Simulation summary

When C8H12Br2Se (C2/c) is calculated with r2SCAN+rVV10 shifted to the HSE06 gap, the n(0) is 1.86, the ion-clamped dielectric constant is 3.45, the n at 589 nm is 1.90, the static electronic birefringence is 0.240, the birefringence at a wavelength of 589 nm is 0.279 and the Abbe number (ν<sub>d</sub>) is 23. We ran r2SCAN shifted to the HSE06 gap on KNa2CuO2 (I4mm) and found that its n(0) is 1.74, its ion-clamped dielectric constant is 3.01, its n at 589 nm is 1.78, its static electronic birefringence is 0.045, its birefringence at a wavelength of 589 nm is 0.047 and its Abbe number (ν<sub>d</sub>) is 21.